InAlP2 (P-4m2) with Be on 12.5% of the Al sites (1.4×10²¹ cm⁻³), ordered alloy, periodic array of neutral dopants, at the undoped r2SCAN lattice / r²SCAN (remark: not checked against measurements) / change from spin-orbit coupling in the Fermi level's depth in the band (undoped host with as many holes in rigid bands) 0.026 eV
crystalline ZnSe (F-43m) containing 6.25 P_Se impurities per hundred Se sites (1.4×10²¹ cm⁻³), neutral dopants in a periodic supercell, undoped r2SCAN lattice parameters / r²SCAN (remark: not checked against measurements) / change from spin-orbit coupling in the Fermi level's depth in the band (undoped host with as many holes in rigid bands) 0.102 eV
hexagonal InN (P63mc) with C substituting for 6.25% of the In atoms (2.0×10²¹ cm⁻³), periodic array of neutral dopants, at the undoped r2SCAN lattice, site symmetry m / r²SCAN (remark: not checked against measurements; the host is distorted throughout the cell) / change from spin-orbit coupling in the Fermi level's depth in the band (undoped host with as many electrons in rigid bands) -0.002 eV
Zn2SnO4 (P4122) doped with 3.1×10^21 cm^-3 Cl on O sites (6.25% substitution), periodic array of neutral dopants, site beside 3 Zn and 1 Sn, at the undoped r2SCAN lattice / r²SCAN (remark: not checked against measurements) / change from spin-orbit coupling in the Fermi level's depth in the band (undoped host with as many electrons in rigid bands) -0.001 eV
In2O3 in the Ia-3 structure with 3.12% substitution of In by Se (9.5×10²⁰ cm⁻³), neutral periodic dopants (6 O neighbours), undoped r2SCAN lattice, 1 site symmetry / r²SCAN (remark: not checked against measurements; another form is close in energy, and other methods may prefer it) / change from spin-orbit coupling in the Fermi level's depth in the band (undoped host with as many electrons in rigid bands) -0.001 eV
crystalline BP (F-43m) containing 6.25 Te_P impurities per hundred P sites (2.7×10²¹ cm⁻³), neutral dopants in a periodic supercell, undoped r2SCAN lattice parameters / r²SCAN (remark: not checked against measurements) / change from spin-orbit coupling in the Fermi level's depth in the band (undoped host with as many electrons in rigid bands) 0.000 eV
crystalline AlAs (F-43m) containing 6.25 Zn_Al impurities per hundred Al sites (1.4×10²¹ cm⁻³), neutral dopants in a periodic supercell, undoped r2SCAN lattice parameters / r²SCAN (remark: not checked against measurements) / change from spin-orbit coupling in the Fermi level's depth in the band (undoped host with as many holes in rigid bands) 0.087 eV